DFT results

- monoclinic Zn₄(P₂S₆)₃ [C2/m, No. 12]: r2SCAN+rVV10 highest phonon frequency ω_max 643 1/cm, maximum longitudinal phonon frequency at the Gamma point 640 1/cm, average phonon frequency ⟨ω⟩ 271 1/cm, Θ_D from the first moment of the phonon DOS 520 K, largest gap in the vibrational density of states (VDOS) 65 1/cm, energy of zero-point lattice vibrations 50.4 meV atom⁻¹
- ScAlN2 [Pmc21]: r2SCAN highest phonon frequency ω_max 862 1/cm, maximum longitudinal phonon frequency at the Gamma point 862 1/cm, average phonon frequency ⟨ω⟩ 449 1/cm, Θ_D from the first moment of the phonon DOS 861 K, largest gap in the vibrational density of states (VDOS) 0 1/cm, energy of zero-point lattice vibrations 83.5 meV atom⁻¹
- tetragonal Zr₂Ni₂AlSb [I-42d, No. 122]: r2SCAN highest phonon frequency ω_max 328 1/cm, average phonon frequency ⟨ω⟩ 198 1/cm, Θ_D from the first moment of the phonon DOS 381 K, largest gap in the vibrational density of states (VDOS) 22 1/cm, energy of zero-point lattice vibrations 36.9 meV atom⁻¹, heat capacity per unit mass at constant volume and 298 K 0.307 J/g·K
- orthorhombic Fr₂BeTe₂ [Ibam, No. 72]: r2SCAN+rVV10 highest phonon frequency ω_max 433 1/cm
- cubic ordered Mg₀.₇₅Hg₀.₂₅Se [P-43m, No. 215]: r2SCAN+rVV10 highest phonon frequency ω_max 329 1/cm, maximum longitudinal phonon frequency at the Gamma point 329 1/cm, average phonon frequency ⟨ω⟩ 170 1/cm, Θ_D from the first moment of the phonon DOS 326 K, largest gap in the vibrational density of states (VDOS) 89 1/cm, energy of zero-point lattice vibrations 31.6 meV atom⁻¹
- cubic Li₂CuSb [F-43m, No. 216]: r2SCAN highest phonon frequency ω_max 412 1/cm, maximum longitudinal phonon frequency at the Gamma point 362 1/cm, average phonon frequency ⟨ω⟩ 206 1/cm, Θ_D from the first moment of the phonon DOS 396 K, largest gap in the vibrational density of states (VDOS) 74 1/cm, energy of zero-point lattice vibrations 38.4 meV atom⁻¹
- rhombohedral Sc₇BCl₁₂ [R3, No. 146]: r2SCAN (remark: may be too low, without LO-TO splitting) highest phonon frequency ω_max 522 1/cm
- monoclinic BaYAgO₃ [P2₁/m, No. 11]: r2SCAN highest phonon frequency ω_max 617 1/cm, maximum longitudinal phonon frequency at the Gamma point 615 1/cm, average phonon frequency ⟨ω⟩ 247 1/cm, Θ_D from the first moment of the phonon DOS 473 K, largest gap in the vibrational density of states (VDOS) 0 1/cm, energy of zero-point lattice vibrations 45.9 meV atom⁻¹
- orthorhombic SrAu₂(SO₄)₄ [Fddd, No. 70]: r2SCAN highest phonon frequency ω_max 1376 1/cm, average phonon frequency ⟨ω⟩ 495 1/cm, Θ_D from the first moment of the phonon DOS 949 K, largest gap in the vibrational density of states (VDOS) 148 1/cm, energy of zero-point lattice vibrations 92.0 meV atom⁻¹, heat capacity per unit mass at constant volume and 298 K 0.429 J/g·K
- RbCoCl3 [P63/mmc]: r2SCAN+U+rVV10 highest phonon frequency ω_max 290 1/cm, average phonon frequency ⟨ω⟩ 143 1/cm, Θ_D from the first moment of the phonon DOS 274 K, largest gap in the vibrational density of states (VDOS) 0 1/cm, energy of zero-point lattice vibrations 26.6 meV atom⁻¹, heat capacity per unit mass at constant volume and 298 K 0.474 J/g·K
- Ga2SeS [P-3m1]: r2SCAN+rVV10 highest phonon frequency ω_max 346 1/cm, average phonon frequency ⟨ω⟩ 191 1/cm, Θ_D from the first moment of the phonon DOS 366 K, largest gap in the vibrational density of states (VDOS) 28 1/cm, energy of zero-point lattice vibrations 35.5 meV atom⁻¹, heat capacity per unit mass at constant volume and 298 K 0.366 J/g·K
- cubic Ba₂FeHfO₆ [Fm-3m, No. 225]: r2SCAN+U (remark: has imaginary modes; may be too low, without LO-TO splitting) highest phonon frequency ω_max 715 1/cm
- K2Cu(CO3)2 [Fdd2]: r2SCAN highest phonon frequency ω_max 1598 1/cm, maximum longitudinal phonon frequency at the Gamma point 1598 1/cm, average phonon frequency ⟨ω⟩ 493 1/cm, Θ_D from the first moment of the phonon DOS 947 K, largest gap in the vibrational density of states (VDOS) 227 1/cm, energy of zero-point lattice vibrations 91.8 meV atom⁻¹
- orthorhombic PbO₂ [Pnma, No. 62]: r2SCAN (remark: may be too low, without LO-TO splitting) highest phonon frequency ω_max 566 1/cm
- orthorhombic Cs₂Sn₂O₃ [Pnma, No. 62]: r2SCAN+rVV10 highest phonon frequency ω_max 648 1/cm, average phonon frequency ⟨ω⟩ 216 1/cm, Θ_D from the first moment of the phonon DOS 415 K, largest gap in the vibrational density of states (VDOS) 87 1/cm, energy of zero-point lattice vibrations 40.2 meV atom⁻¹, heat capacity per unit mass at constant volume and 298 K 0.277 J/g·K
- tetragonal Mg₂ZnMnO₄ [I-42m, No. 121]: r2SCAN+U highest phonon frequency ω_max 644 1/cm, maximum longitudinal phonon frequency at the Gamma point 635 1/cm, average phonon frequency ⟨ω⟩ 357 1/cm, Θ_D from the first moment of the phonon DOS 685 K, largest gap in the vibrational density of states (VDOS) 25 1/cm, energy of zero-point lattice vibrations 66.4 meV atom⁻¹
- Zr2Cu2In [P42/mnm]: r2SCAN highest phonon frequency ω_max 243 1/cm, average phonon frequency ⟨ω⟩ 150 1/cm, Θ_D from the first moment of the phonon DOS 287 K, largest gap in the vibrational density of states (VDOS) 0 1/cm, energy of zero-point lattice vibrations 27.8 meV atom⁻¹, heat capacity per unit mass at constant volume and 298 K 0.280 J/g·K
- K2Cd(SeCN)4·2H2O [C2/c]: r2SCAN+rVV10 highest phonon frequency ω_max 3728 1/cm, maximum longitudinal phonon frequency at the Gamma point 3728 1/cm, average phonon frequency ⟨ω⟩ 621 1/cm, Θ_D from the first moment of the phonon DOS 1191 K, largest gap in the vibrational density of states (VDOS) 931 1/cm, energy of zero-point lattice vibrations 115.5 meV atom⁻¹
- KHg(CN)2Cl·H2O [Pnma]: r2SCAN+rVV10 highest phonon frequency ω_max 3798 1/cm, maximum longitudinal phonon frequency at the Gamma point 3798 1/cm, average phonon frequency ⟨ω⟩ 625 1/cm, Θ_D from the first moment of the phonon DOS 1199 K, largest gap in the vibrational density of states (VDOS) 1277 1/cm, energy of zero-point lattice vibrations 116.3 meV atom⁻¹
- HfB2O5 [P21/c]: r2SCAN highest phonon frequency ω_max 1317 1/cm, maximum longitudinal phonon frequency at the Gamma point 1314 1/cm, average phonon frequency ⟨ω⟩ 601 1/cm, Θ_D from the first moment of the phonon DOS 1153 K, largest gap in the vibrational density of states (VDOS) 6 1/cm, energy of zero-point lattice vibrations 111.7 meV atom⁻¹
- monoclinic Sn₂OF₅ [C2/m, No. 12]: r2SCAN highest phonon frequency ω_max 744 1/cm, average phonon frequency ⟨ω⟩ 282 1/cm, Θ_D from the first moment of the phonon DOS 540 K, largest gap in the vibrational density of states (VDOS) 94 1/cm, energy of zero-point lattice vibrations 52.4 meV atom⁻¹, heat capacity per unit mass at constant volume and 298 K 0.475 J/g·K
- orthorhombic La₂HfSe₅ [Pnma, No. 62]: r2SCAN highest phonon frequency ω_max 222 1/cm, maximum longitudinal phonon frequency at the Gamma point 222 1/cm, average phonon frequency ⟨ω⟩ 128 1/cm, Θ_D from the first moment of the phonon DOS 246 K, largest gap in the vibrational density of states (VDOS) 0 1/cm, energy of zero-point lattice vibrations 23.9 meV atom⁻¹
- Ti2Rh6B [Fm-3m]: r2SCAN highest phonon frequency ω_max 676 1/cm, average phonon frequency ⟨ω⟩ 229 1/cm, Θ_D from the first moment of the phonon DOS 440 K, largest gap in the vibrational density of states (VDOS) 356 1/cm, energy of zero-point lattice vibrations 42.6 meV atom⁻¹, heat capacity per unit mass at constant volume and 298 K 0.274 J/g·K
- monoclinic CoV₂S₄ [C2/m, No. 12]: r2SCAN (remark: may be too low, without LO-TO splitting) highest phonon frequency ω_max 399 1/cm